Within rev-vdW-DF2, a layer of adsorbed CH3C(NCH3)2 on the Co/Si-terminated CoSi2(110) slab (1.21 nm² cell, Me-amd: N,N'-dimethylacetamidinate) (remark: not checked against measurements; the surface itself rearranges; a forced packing, past saturation) is found to have a mean formation energy per adsorbate (4.1 per nm², against CH4(g), NH3(g) and H2(g)) of 3.76 eV.
Within harmonic transition-state theory on RPBE//rev-vdW-DF2, the reaction Rh(C2H4)* → Rh* + C2H4* on Si-terminated MnP-type RhSi(011) (axes b < a < c) is found to have a log10 of the forward rate constant in s⁻¹ (200 °C) of -1.6, a log10 of the forward rate constant in s⁻¹ (300 °C) of 0.8, a log10 of the forward rate constant in s⁻¹ (400 °C) of 2.5 and a log10 of the backward rate constant in s⁻¹ (300 °C, per site at unit coverages) of 6.0.
A surface Si atom (bonded to 4 Ni and Si, and to Si of the adsorbate; 0.1 Å above the adsorbate-free surface's top heavy atom) beside intact adsorbed SiH2Cl2 on bare, unpassivated NiSi(010) (space group No. 62, Pnma setting, b shortest) (surface concentration Γ = 0.89 nm⁻²) was studied in r2SCAN ΔSCF on r2SCAN+rVV10 geometries (remark: its lab check passed, but had no case like this; the thin slab distorts; the surface is metastable, as it has a lower form; at best metastable, as a reacted form is lower), where its core-level Si 2p3/2 binding energy (from the Fermi level, calibrated to one measured line) equals 99.17 eV, its core-level Si 2p3/2 binding-energy shift (relative to the substrate's own line) equals -0.40 eV, its initial-state part of the Si 2p3/2 shift (relative to the substrate's own line) equals -0.42 eV and its final-state (screening) part of the Si 2p3/2 shift (relative to the substrate's own line) equals 0.02 eV.
The reaction C6H13S* → C6H12 + S* + H* at a full inhibitor layer of hexanethiol (bound by HexSH + OH* → C6H13S* + H2O; 4.2 per nm²) on amorphous HfO2 with 6.7 OH per nm² (1.19 nm² cell) was studied in transition-state theory on HSE06-D3(BJ)//r2SCAN+rVV10 (remark: r2SCAN+rVV10 missed its lab check on layers' densities and losses; one patch of a glass that a learned potential made; with estimated vibrations), where its log10 of the rate constant of the forward reaction in s⁻¹ (250 °C) equals -7.1.
Within r2SCAN+rVV10, the reaction O-H* + MoCl5 → O-MoCl4* + HCl at a full inhibitor layer of trimethoxy(phenyl)silane (bound by SiPh(OMe)3 + H* → SiC8H11O2* + CH4O; 2.1 per nm²), less one molecule per cell, on a-SiO2 with a surface OH coverage of 4.1 per nm² (1.45 nm² supercell) (remark: one patch of a glass that a learned potential made; the reference layer relaxed to a lower form; the slab has a lower form) is found to have a Bader charge of the reacting O atom at the transition state of -1.33 e, a Bader charge of the reacting H atom at the transition state of 0.50 e, a Bader charge of the reacting Mo atom at the transition state of 2.19 e and a Bader charge of the reacting Cl atom at the transition state of -0.48 e.
Fluorine in an interstitial position (F_i) in TiN (space group Fm-3m) (ground-state configuration, F adjacent to 4 Ti and 4 N, for HF reacting to give dissolved F and free H2) was studied in r2SCAN meta-GGA (remark: not checked against measurements), where its solution energy (without zero-point energy) equals 5.15 eV and its solution energy (with zero-point energy) equals 5.14 eV.
Within optB88-vdW//r2SCAN+rVV10, an inhibitor layer of pyrrole (bound by pyrrole → C4H4N* + H*, opening a bond of the surface) on NH2/NH-terminated amorphous Si3N4 (4.3 NH2/nm², 4.3 NH/nm²) (1.16 nm² supercell) (remark: r2SCAN+rVV10 missed its lab check on layers' densities and losses; one more molecule would fit; one patch of a glass that a learned potential made; sensitive to the site; the slab has a lower form; this layer may not form) is found to have a saturation coverage (until sites run out or further molecules gain over 1.4 eV less than the first) of 1.7 molecules per nm².
Within rev-vdW-DF2, the decomposition of surface-bound CH3C(CH)OH to surface-bound CH3C(C)OH and hydrogen adatom on Ru(0001) is found to have a C-H distance in the transition state (breaking bond) of 1.51 Å, a magnitude of the transition state's imaginary frequency (rigid slab) of 746 cm-1, a net Bader charge on the adsorbate in the transition state of -0.34 e and a zero-point correction to the forward barrier of -0.11 eV.
Within CCSD(T)//ωB97X-D3(BJ), the gas-phase dissociative electron attachment e⁻ + Sc(vinyl)Cl2 → Sc(vinyl)Cl⁻ + Cl (remark: not checked against measurements; spin-contaminated) is found to have a thermochemical threshold energy at 0 K of 4.39 eV.
Within r2SCAN meta-GGA, 4H-SiC (P63mc) at a substitutional P doping level of 7.6×10²⁰/cm³ (1.56% of C lattice sites) (periodic supercell, dopant charge state q = 0, h site next to 4 Si, undoped r2SCAN cell parameters, site point group 3m, SOC not included) (remark: not checked against measurements; another form is close in energy, and other methods may prefer it) is found to have a number of free electrons per dopant of 1.
Within HSE06 hybrid DFT, interstitial O near the interface of HfO2/SiO2 on Si(001) (6.5 Å into the Si from interface 1, the upper (001) face of Si against SiO2, bonded to 2 Si at charge 0) (remark: one site in one model) is found to have a net spin moment (charge state 0) of 0.00 μB, a length of the O atom's shortest bond, to Si (charge state 0) of 1.611 Å and an intrinsic atomic orbital (IAO) charge of the O atom (charge state 0) of -0.92 e.
Within PBE0-D3(BJ)//ωB97X-D3(BJ), the gas-phase dissociative ionization e⁻ + AlCl3(SMe2) → AlCl2(SMe2)⁺ + Cl + 2 e⁻ (remark: not checked against measurements) is found to have a thermochemical threshold energy at 0 K of 11.20 eV.
gaseous WHCl2⁺ (triplet, cation of: dichlorohydridotungsten) was studied in ωB97M-V//ωB97X-D3(BJ) (remark: the singlet is spin-contaminated, so the true gap is probably about twice this), where its electronic energy of the singlet relative to the triplet equals 0.32 eV.
Within HSE06 on r2SCAN+rVV10 geometries, Zn/Zr co-substituted GaN in the layered hexagonal phase, kept flat, with cation-site fractions of 8.33% and 8.33%, respectively (relaxed lattice parameters and positions (zero stress), one Ga40Zn4Zr4N48 SQS, no configurational averaging) (remark: not checked against measurements) is found to have an energy relative to the wurtzite phase of 361.2 meV per formula unit.
Within DFT (PBEsol), Ti6Ge5 (space group Ibam) (r2SCAN structure, axes c < a < b) is found to have a mean Fermi velocity of 1.76 ×10⁵ m/s.
Within DD-RSH-CAM, carbon-site tungsten (WC) in zinc-blende SiC is found to have a zero phonon line (hole capture at charge +1) of 1.50 eV, a relaxation energy (hole capture at charge +1) of 0.35 eV, a mean phonon energy (hole capture at charge +1) of 67 meV, a lower bound on the Huang Rhys factor (hole capture at charge +1) of 5.2, a classical barrier to nonradiative capture (hole capture at charge +1) of 0.92 eV and an emission peak if radiative (hole capture at charge +1) of 1.14 eV.
Within LAK on r2SCAN geometries, an O atom (bonded to 1 In and 2 Zn at 1.89 to 2.02 Å) in amorphous indium gallium zinc oxide with an atomic ratio of In:Ga:Zn = 4:2:3 (pristine structure from quench run 1) (remark: such values missed their lab check; a learned potential made the glass) is found to have a quadrupole coupling C_Q of ¹⁷O of 4.40 MHz.
An O atom (bonded to 1 In and 2 Ga; 2.70 Å from the defect) at an O vacancy holding one H (charge -1; as H on metal; the missing O was bonded to 1 In, 1 Ga and 1 Zn; nearest metals Zn at 1.6 Å, Ga at 2.1 Å, In at 2.7 Å, In at 3.6 Å and In at 3.7 Å) in amorphous InGaZnO4 of low density (5.24 g/cm³) was studied in HSE06 on r2SCAN geometries (remark: such values missed their lab check; a learned potential made the glass; metals trap two of the electrons, and in HSE06 such forms are almost never as stable as charge +1; includes a lasting rearrangement of the glass), where its quadrupole coupling C_Q of ¹⁷O equals 6.13 MHz.
Within r2SCAN meta-GGA, hydrogen in an interstitial position (H_i) in monoclinic ZrO2 (global-minimum configuration found for each charge state) (remark: not checked against measurements) is found to have a transition level above valence band (+1/-1) of 3.22 eV, a pressure coefficient of the transition level's height above the valence band (+1/-1) of 16 meV/GPa and a pressure coefficient of the transition level's depth below the conduction band (+1/-1) of -16 meV/GPa.
La2O3(0001) surface (space group P-3m1) (A-type structure, 18.4 Å slab, relaxed in the 1×1 cell, cut between atomic planes 1.79 Å apart, with O outermost on both sides, for the O atom 2.13 Å below the outermost atom) was studied in r2SCAN meta-GGA, where its outward displacement from the bulk site equals -0.01 Å, its lateral displacement from the bulk site equals 0.00 Å, its Bader charge equals -1.43 e and its shortest O-La distance equals 2.719 Å.
the reaction Rh(C2H4)2Cp(g) + 9/2 N2H4(g) → Rh(s) + 9 HCN(g) + 11 H2(g) was studied in RPBE//rev-vdW-DF2 (remark: this method missed its lab check, putting depositions too far uphill), where its electronic reaction energy equals 8.39 eV, its reaction free energy with each gas at 1 bar (200 °C) equals -4.10 eV, its reaction free energy with each gas at 1 bar (300 °C) equals -6.10 eV and its reaction free energy with each gas at 1 bar (400 °C) equals -8.12 eV.
The reaction Si-C + HF → Si-F + H-C of one molecule with one Si-C bond in SiOCN glass (H atomic fraction 11%, model stoichiometry Si40O40N18C10H14) (site selected for a low-lying product state, Si–C distance 1.98 Å, first shell of 3 O and 1 C for the attacked Si, 2 H and 2 Si for the leaving C, Si–C–neighbor angles 101°, 102°, 140°) was studied in rev-vdW-DF2 on r2SCAN+rVV10 geometries (remark: barely checked against measurements; the glass is a bond-switching model; probably about 0.2 eV too low, to judge by coupled cluster on molecules), where its transition-state energy (relative to the free gas and the empty glass) equals 0.98 eV and its activation barrier (from the molecule's lowest state beside the bond) equals 1.48 eV.
wurtzite AlN alloyed with Mg and Ta at 25% and 12.5% of the cation sites, respectively (film orientation (0001), +3% biaxial strain, single quasi-random Al30Mg12Ta6N48 supercell, mono-domain) was studied in r2SCAN+rVV10, where its clamped-ion elastic constant C33 equals 354 GPa.
a substitutional Ag impurity at a lattice site 4.6 Å beneath the (110) surface of Nb was studied in rev-vdW-DF2, where its height of Ag above the clean surface's top atoms equals -4.56 Å, its displacement of Ag from the lattice site equals 0.02 Å, its distance from Ag to the nearest Nb equals 2.90 Å, its Bader charge of Ag equals -0.98 e and its largest displacement of a host atom equals 0.06 Å.
one Sb atom on free-standing graphene with a six-atom hole (one ring) whose 6 rim atoms each carry one F (where it lands, in a periodic sheet of 72 atoms) was studied in r2SCAN+rVV10, where its work function (on the atom's side) equals 4.39 eV.
the aqueous complexation reaction Co(H3SiO4)(H2O)5⁺ + H3SiO4⁻ = Co(H3SiO4)2(H2O)4⁰ + H2O (ligand, in any protonation state: silicate) was studied in PBE0-D3(BJ)/SMD//B3LYP-D4 with no outer waters (remark: the same calculation in ωB97M-V/SMD missed its lab check; the method's mean absolute error on like measurements is 8.8 log units), where its log10 of the binding constant at 25 °C equals 8.3.
Within HSE06+rVV10 on r2SCAN+rVV10 geometries, single Mo atom on freestanding 1H-WSe2 monolayer with two adjacent Se vacancies in the top Se layer (at the site where it settles coming from above, 79 atoms per repeat unit of the sheet) is found to have a highest filled level relative to the vacuum (on the atom's side) of -5.07 eV and a lowest empty level relative to the vacuum (on the atom's side) of -3.89 eV.
Within RPBE//r2SCAN+rVV10, the reaction Mg* + 2 F* + Hhfac(g) → Mg vacancy + MgF(hfac)(g) + HF(g) at a top Mg atom (originally bonded to 5 F) on (110) MgF2 (1.58 nm² surface cell) (remark: r2SCAN+rVV10 missed its lab check on which materials etch) is found to have an overall reaction energy per atom removed of 3.64 eV.
The etch reaction AlF3(s) + 2 HCl(g) → AlFCl2(g) + 2 HF(g) of solid AlF3 (space group R-3c) was studied in rev-vdW-DF2//r2SCAN+rVV10 (remark: only r2SCAN+rVV10 has a lab check's verdict), where its overall reaction energy per atom removed equals 3.31 eV.
Within rev-vdW-DF2, SiHCl2* → SiHCl* + Cl* on the Si-terminated (10-11) surface of hexagonal MoSi2 (remark: not checked against measurements) is found to have a reaction energy (each species adsorbed separately) of -0.72 eV.
rutile TiO2 ((001) film strained 50% of the way to the lattice of RhO2, space group P42/mnm, the ideal rutile cell's axes a ≤ b, single domain at 0 K and fixed strain) was studied in r2SCAN+rVV10 with PBEsol's Born charges and ε∞ (remark: this method missed its lab check; functionals disagree over twofold along one direction; undoped rutile TiO2 comes out much too soft), where its mean static permittivity equals 227, its static permittivity normal to the film equals 304, its static permittivity along a equals 188, its static permittivity along b equals 188 and its static permittivity along c equals 304.
The coherent twin boundary with (111) as the twin plane in GaSb (space group F-43m) (rotation-type twin, free-carrier density 10×10²⁰ e⁻/cm³) was studied in PBEsol on r2SCAN geometries (remark: not checked against measurements), where its fault energy equals 14.5 mJ/m².